r²SCAN+rVV10 predicts that TlSrLaCl6 (P-31c) has a n(Tl 6s) per atom summed over filled states of 2.0, a thallium 6s band centre (filled states only, valence band top at zero) of -2.72 eV, a n(Tl 6p) per atom summed over filled states of 0.7, a n(La 5d) per atom summed over filled states of 1.5, a n(La 4f) per atom summed over filled states of 0.2 and a lanthanum 4f band centre (filled states only, valence band top at zero) of -1.44 eV.

hybrid DFT (HSE06) predicts that MgSiSe3 (P21/c) has a calculated bandgap energy of 2.8 eV.

DFT (r2SCAN) gives Y$_2$Ni$_3$Al$_5$ (Cmc2$_1$, orthorhombic) a N(E$_F$) of 0.45 per eV per atom.

DFT (r2SCAN) gives SrPd$_2$GaAs (P4/nmm, tetragonal) a formation energy per atom of -0.8 eV atom⁻¹.